First-principles data

O-site F dopant in amorphous InGaZnO (In/Ga/Zn = 2/1/2), O site with d(O–Ga) = 1.90 Å and d(O–Zn) = 2.05, 2.05, 2.05 Å in the defect-free cell, εF at CBM, μ = ½E(F2) and ½E(O2)
functional: r2SCAN
remark: a learned potential made the glass; not checked against measurements; one site in one model
energy of formation for charge state +1: -1.26 eV

C2 adsorbed on Mo(110) precovered with 10.7 O per nm², 1.12 nm² cell
functional: optB88-vdW//rev-vdW-DF2
remark: the same calculation in rev-vdW-DF2 missed its lab check on clean surfaces; the layer rearranges into a higher form than its reference, and a lower one may exist; the layer has a lower arrangement that the search missed
E_f (vs. CH4(g), H2(g)): 3.63 eV
change in adsorbate binding energy from the clean surface (positive = weakened, negative = strengthened): 2.00 eV